Simulation summary

HSE06 on r²SCAN geometries run on a-InGaZnO (In:Ga:Zn = 1:2:1), O atom (bonded to 1 In and 2 Ga; 3.69 Å from the defect) at an O vacancy (charge 0; the missing O was bonded to 1 In, 1 Ga and 1 Zn; nearest metals In at 1.3 Å, Ga at 1.7 Å, Zn at 3.2 Å, In at 3.4 Å and Zn at 3.5 Å) (remark: such values missed their lab check; a learned potential made the glass; includes a lasting rearrangement of the glass) finished: ¹⁷O NMR quadrupolar coupling parameter C_Q = 5.19 MHz
r²SCAN ΔSCF on r²SCAN+rVV10 geometries run on hydroxylated α-Al2O3(0001) surface with 15.3 bridging OH groups per nm², O atom (in a molecule with no bond to the surface; bonded to H and C; donating an H bond to O) of intact adsorbed EtCOOH, coverage 0.73 per nm² finished: BE(O 1s) relative to E_vac of the surface prior to adsorption (single-line experimental calibration) = 537.51 eV, O 1s binding energy shift relative to the substrate peak = 3.27 eV, initial-state part of BE(O 1s) − BE(substrate O 1s) = 2.49 eV, final-state contribution to the O 1s core-level shift relative to the substrate peak = 0.78 eV
vdW-DF2 run on Co(C5H5)(CO)2 adsorbed on the clean Cu(100) surface, coverage 0.99 per nm², intact (remark: the same calculation in r2SCAN+rVV10 missed its lab check; partly dissociated, with a bond stretched by over 18%) finished: energy of adsorption, negative when adsorption is favorable = -0.60 eV
HISS run on O interstitial near the amorphous HfO2/amorphous In2O3 interface, 3.1 Å into the amorphous HfO2 from interface 1, bonded to 3 Hf at charge 0, bonded to 3 Hf at charge -2, Fermi level at the VBM of amorphous In2O3, against O2 molecules (remark: one site in one model; includes a wider rearrangement of the stack; the defect moves or rebonds away from this site; not converged with the cell's size; not checked against measurements) finished: formation energy, charge state 0 = -0.52 eV
LAK on r²SCAN geometries run on a-InGaZnO (In:Ga:Zn = 4:1:1), Zn atom (bonded to 4 O at 1.91 to 2.10 Å), defect-free, quenched sample 6 (remark: such values missed their lab check; a learned potential made the glass; the sign means little, as η is near 1) finished: zinc-67 quadrupolar coupling C_Q = 24.3 MHz
HSE06-D3(BJ)//r²SCAN+rVV10 run on α-cristobalite SiO2(101) with 4.9 single silanols per nm², reaction Sn-O-H* + LaCp3 → Sn-O-La(C5H5)2* + CpH (next cycle's ligand exchange; following O-H* + SnCl4 → O-SnCl3* + HCl and then O-SnCl3* + H2O → O-SnCl2(OH)* + HCl and then O-SnCl2(OH)* + H2O → O-SnCl(OH)2* + HCl and then O-SnCl(OH)2* + H2O → O-Sn(OH)3* + HCl; the grafted Sn is bonded to one O and one OH of the surface), 1.63 nm² cell (remark: not checked against measurements; the starting surface has a lower form) finished: ΔE_ads of the pre-reaction complex (negative when bound) = -1.58 eV, reaction energy from separated reactants to separated products = -0.25 eV, reaction energy at the best site found, after byproduct desorption and relative to the separated reactants = -0.92 eV, relative energy of the adsorbed product state before desorption (separated reactants = 0) = -1.24 eV, energy of desorption of the volatile reaction product = 0.98 eV
r²SCAN ΔSCF on r²SCAN+rVV10 geometries run on hydroxylated monoclinic ZrO2(001) surface (7.5 bridging OH/nm²), C atom (in C6H16HfN2; bonded to 2 H, N and C; one of 2 alike) of the adsorbed product of the step O-H* + O-Hf(NEtMe)3* → (O)2Hf(NEtMe)2* + HNEtMe (earlier: Hf(NEtMe)4 binds at O-H and loses NEtMe as HNEtMe), coverage 0.93 per nm² (remark: not checked against measurements; the product may have lower forms) finished: carbon 1s core-electron binding energy shift (ΔCEBE) from C bonded to 2 H, N and C in gaseous tetrakis(ethylmethylamino)hafnium = -0.49 eV, initial-state component of the C 1s CLS relative to C bonded to 2 H, N and C in gaseous TEMAH = 0.56 eV, final-state term of the C 1s CLS (total minus initial-state part) relative to C bonded to 2 H, N and C in gaseous TEMAH = -1.05 eV
DFT (LDA) run on polar orthorhombic (Pca21) Hf0.5Zr0.5O2, clamped to the polar phase's (101) plane at -1% biaxial strain, in its own lowest orientation, one quasi-random Hf16Zr16O64 cell (remark: not checked against measurements) finished: shortest axis of the pseudocubic unit cell = 4.947 Å, intermediate pseudocubic lattice constant = 5.009 Å, long-axis lattice parameter of the pseudocubic cell = 5.197 Å
r²SCAN+rVV10 run on Al0.75Sc0.25N with 6.25% cation-site Hf doping compensated by 2.08% cation-site vacancies in the layered-hexagonal (h-BN-type) phase, layers held planar, clamped to the wurtzite phase's (0001) plane at 0% biaxial strain, one quasi-random Al32Sc12Hf3N48 cell finished: average effective coordination number of N = 3.6, mean bond length of nitrogen atoms = 1.912 Å
TASK on r²SCAN geometries run on MgZnO2, Pmc2₁ phase, with 6.25% of Mg replaced by Sb (1.3 × 10^21 cm^-3), ordered alloy, periodic array of neutral dopants, at the undoped r2SCAN lattice, site symmetry m, no spin-orbit coupling (remark: the same calculation in HSE06 missed its lab check; another form is close in energy, and other methods may prefer it; the Fermi level is uncertain) finished: Fermi energy measured from the top of the valence band = 4.533 eV, absorption-edge blueshift = 0.766 eV
DFT (PBEsol) run on rock-salt-structured CaO with Ca-site Zn substitution (1 in 16 f.u.), stress-free, space group Im-3m, pseudocubic axes a ≤ b ≤ c (remark: the same calculation in r2SCAN+rVV10 missed its lab check; functionals give different space groups) finished: soft-mode frequency ωs in the a direction = 27 1/cm, soft-mode frequency (E ∥ b) = 27 1/cm, soft-mode frequency (E ∥ c) = 27 1/cm, soft-mode share of the a-axis lattice permittivity = 0.85, fraction of the b-axis ionic permittivity due to the soft mode = 0.85, fractional soft-mode contribution to ε_ion along c = 0.85
r²SCAN with a full core hole run on amorphous Ga-Zn mixed oxide with a molar Ga-to-Zn ratio of 1:1, O atom (neighbours Ga at 1.85 Å (which has 4 O), Zn at 2.03 Å (4 O), Zn at 2.04 Å (4 O), Zn at 2.07 Å (5 O)), defect-free, quenched sample 8, 1 eV broadening, energy scale calibrated to ZnO's measured peak (remark: such values missed their lab check; a learned potential made the glass) finished: oxygen K-edge XAS onset (0.25 Mb cross-section threshold) = 532.59 eV, normalized first moment of the O K-edge XAS spectrum over 528–548 eV = 538.58 eV, X-ray absorption peak energy Ep (O K edge, 1st of 2 peaks) = 534.7 eV, photon energy of O K-edge absorption peak 2 of 2 = 541.1 eV
hybrid DFT (HSE06) run on ferroelectric orthorhombic hafnium oxide, tantalum on the hafnium site (Ta_{Hf}), charge -1, spin 1, about C1 symmetry, nucleus: Hf with 7 O at 2.05 to 2.23 Å, 3.42 Å from the atom with the most spin, mean of 2 alike (remark: hardly checked against measurements for such a metal; the electron may be partly the host's own; the isotropic part lacks core polarization) finished: isotropic component of the ¹⁷⁷Hf hyperfine tensor = 8.03 MHz, dipolar ¹⁷⁷Hf hyperfine coupling constant T (A∥ = a_iso + 2T) = -0.23 MHz
r²SCAN molecular dynamics run on germanium (100) (clean p(2×2) asymmetric-dimer starting surface, HCl uptake 1.6 nm⁻²), recoil ejection of Cl from the surface, kick along the outward normal to the Cl atom, which has 1 Cl-Ge bond to the surface and is outermost, 1.28 nm² cell at 0 K, one trajectory after a recoil of 4.036 eV finished: force on chlorine directed back towards the surface at 13.11 fs = 2.17 eV/Å, force on chlorine directed back towards the surface at 24.1 fs = 1.88 eV/Å, force on chlorine directed back towards the surface at 41.7 fs = 1.35 eV/Å, force on chlorine directed back towards the surface at 61.5 fs = 0.71 eV/Å, force on chlorine directed back towards the surface at 85.7 fs = 0.33 eV/Å
r²SCAN+rVV10//rev-vdW-DF2 run on ring species CH(CH3)CH2CH2CH2CH2 adsorbed on HfSi(210) with Si as the outermost layer (b axis shortest, a axis longest) (remark: the same calculation in rev-vdW-DF2 missed its lab check on binding energies) finished: harmonic Gibbs free energy of adsorption at 10 Pa and 200 °C = 0.55 eV, harmonic Gibbs free energy of adsorption at 10 Pa and 300 °C = 0.81 eV, harmonic Gibbs free energy of adsorption at 10 Pa and 400 °C = 1.06 eV
rev-vdW-DF2 run on transfer of one hydrogen atom from CH3OH* to the surface, leaving CH3O*, on Ru(0001) initially covered with 1.9 Cp rings/nm², 1.59 nm² cell (remark: not checked against measurements) finished: reaction energy at infinite separation of the adsorbed species = -0.69 eV
harmonic transition-state theory on rev-vdW-DF2 run on surface reaction CCCHC(C)O* → CHCC* + CCO* on η2 CuAl(001) (Al/Cu termination, b < c < a setting) (remark: this method missed its lab check on barriers; a much lower path may exist) finished: log10 of the reverse reaction rate per site in s⁻¹ at unit coverages and 300 °C = 7.3
r²SCAN+rVV10//rev-vdW-DF2 run on Ru(Me-amd)2(CO)2 adsorbed on Al-terminated RuAl(100) precovered with 1.9 CH3CH(CH2)CH3 per nm², 1.61 nm² cell, Me-amd: N,N'-dimethylacetamidinate (remark: the same calculation in rev-vdW-DF2 missed its lab check on clean surfaces) finished: Ead (negative = bound) = -2.61 eV, coverage-induced change in adsorption energy from the clean surface (positive if weaker) = -0.37 eV
rev-vdW-DF2 on r²SCAN+rVV10 geometries run on amorphous Si2N2O, reaction Si-N + H2S → Si-SH + H-N of one molecule with one Si-N bond, at one 1.72 Å bond picked for a low transition state, with the attacked Si bonded to 1 O and 3 N, and the leaving N to 3 Si at angles of 87° and 122° to the bond (remark: not checked against measurements; a learned potential made the glass) finished: E(pre-reaction complex) − E(empty glass) − E(free molecule) = 0.38 eV
r²SCAN ΔSCF on HSE06 geometries run on HfO2 on GaN(0001), Hf atom (bonded to 7 O at 1.96 to 2.69 Å; 2.3 Å from the defect's centre; 2.0 Å into the amorphous HfO2 from the interface at the Ga face (0001) of GaN) at an O vacancy (charge +2; 2.5 Å into the amorphous HfO2 from the interface at the Ga face (0001) of GaN) in a stack (remark: atoms' shifts narrowly missed their lab check; one small model of the interface; the frozen core made Hf's shifts 21% too large in test molecules) finished: Hf 4f chemical shift from the average binding energy in the bulk-like region of the amorphous HfO2 in the absence of the defect = 0.72 eV
r²SCAN on HSE06 geometries run on cubic Y2O3 (Ia-3), Al on Y's site next to a vacancy of O, charge -1, spin 1/2, on the Y site with 6 O at a mean 2.28 Å, about C1 symmetry, nucleus: O with 4 Y at 2.25 to 2.31 Å, 4.16 Å from the atom with the most spin finished: eQV_zz/h at the ¹⁷O nucleus = -0.84 MHz, atomic spin population (Voronoi partitioning) = 0.026 electrons
RPBE//r²SCAN+rVV10 run on (111) surface of silicon with every outermost atom terminated by a single hydrogen atom, etch step (*Si)3Si• + IF5(g) → (*Si)3SiF + IF4(g) (the dangling bond taking F from IF5), 1.15 nm² cell (remark: r2SCAN+rVV10 missed its lab check on barriers; a state is metallic, and so sensitive to the k-mesh; semilocal DFT tends to lower or remove radicals' barriers) finished: reverse activation energy relative to the adsorbed products = 2.22 eV, overall activation energy (maximum energy rise from any state to any later state, desorption included) = 0.25 eV
hybrid DFT (HSE06) run on wurtzite AlN (P63mc), Sc on Al's site next to a vacancy of Al, in its lowest form at each charge (remark: not checked against measurements) finished: lowest eigenvalue of the elastic dipole tensor in charge state -3, with the Fermi level at the VBM (positive for lattice expansion) = -14.1 eV, intermediate principal value of the elastic dipole tensor (positive = expansive) for charge state -3, Fermi level at the VBM = 33.4 eV, highest principal component of the elastic dipole tensor, P_max (charge state -3, Fermi level at the valence band maximum, positive for expansion of the host) = 35.8 eV
harmonic transition-state theory on optB88-vdW//rev-vdW-DF2 run on the reaction SiH3F* → SiH2F* + H* on Ni/Si-terminated NiSi(010) (axes b < a < c) (remark: the same calculation in rev-vdW-DF2 missed its lab check on barriers; the barrier may be too low, as DFT didn't follow the whole path) finished: base-10 logarithm of the forward reaction rate constant in s⁻¹ at 200 °C = 12.0, base-10 logarithm of the forward reaction rate constant in s⁻¹ at 300 °C = 12.2, base-10 logarithm of the forward reaction rate constant in s⁻¹ at 400 °C = 12.4, log10 γ at 300 °C, γ = reaction probability per gas-surface collision = 0.0